DFT results

Formula  System  Functional  Remark  Result
ZrO2 with an amorphous structure  reaction Zr-O + NH3 → Zr-NH2 + H-O of one molecule with one Zr-O bond, scission of a representative 2.05 Å bond, with 7 O around the attacked zirconium and 3 Zr around the leaving oxygen, whose other bonds lie 98° and 140° from it  transition-state theory on r2SCAN+rVV10  not checked against measurements; a learned potential made the glass; other bonds change too; the search is unsure in glasses with a metal; the attacked bond doesn't fully break; includes a lasting rearrangement of the glass; no tunnelling or back reaction  log₁₀ k_eff (effective rate per bond in s⁻¹, equilibrium with 1 bar gas, 400 °C) -13.8; log₁₀ k_eff (effective rate per bond in s⁻¹, equilibrium with 1 bar gas, 900 °C) -5.9
the reactant complex of the gas-phase ligand exchange Ru(C2H5)Cp(CO)2 + AlCl3 → RuCpCl(CO)2 + Al(C2H5)Cl2  singlet  ωB97M-V//ωB97X-D3(BJ)  not checked against measurements  enthalpy at 298 K with respect to the infinitely separated reactants -59.4 kJ/mol